O diffusion in bulk Ir by DFT-PBEsol (remark: the same calculation in r2SCAN missed its lab check) => ΔEm, O interstitial 2.35 eV